Computed values

According to HSE03, Sc4Ru2NiGa in R-3m has a density of states within about 0.4 eV of the Fermi level of 0.415 states/eV per atom.
According to HSE06+BSE, Cs2AlH4F in P4/mmm has a binding energy of the lowest direct exciton of 1.040 eV.
At the HSE12s level, Cs2PuO2Br4 in C2/m shows a net moment of 0.22 μB/atom.
At the LDA level, P_S in HfTaS2Se2 in C2/m (1 of 12 replaced) (remark: doubtful: it includes the strain energy of another functional's geometry) shows a substitution energy of 1.73 eV.
At the PBEsol+DMFT level, ScRhTe in F-43m shows a largest lasting moment of a d shell in the paramagnet of 0.034 μB and a largest instantaneous moment of a d shell of 1.102 μB.
At the HSE level, Zn_Mg (next to 7 Ag, 4 Mg and 3 Pd) in Mg4Pd2Ag3 in P-3m1 (1 of 16 replaced) shows a substitution energy of 0.28 eV.
According to vdW-DF2, the (110) surface of Rb2TaF2Br4 in C2/m (film thickness 17.8 Å) has a density of states within about 0.2 eV of the Fermi level of 0.515 states/eV per atom.
According to HSE, the (100) surface of CaCu2Zn2 in I4/mmm (film thickness 8.2 Å) (remark: doubtful: it includes the strain energy of another functional's geometry) has a surface energy of 0.86 J/m2.
According to GGA-PBEsol, the (100) surface of ErCo2Si2 in I4/mmm (7.6 Å film) has a net moment of 0.52 μB/atom.
According to GGA-PBEsol, Nb_Ta (site 4 of 4) in a sheet of Ta4WSe10 (1 of 8 replaced) has a density of states within about 0.4 eV of the Fermi level of 0.503 states/eV per atom.
At the HSE level, the (001) surface of ZnTiO3 in P-1 (film thickness 10.0 Å) shows a surface energy of 0.57 J/m2.
According to HSE, Al_Cd (site 3 of 3) in Cd3Ga2HfO8 in P1 (1 of 6 replaced) has a theoretical widest gap near the Fermi level of 2.550 eV and a theoretical gap between filled and empty levels of 0.000 eV.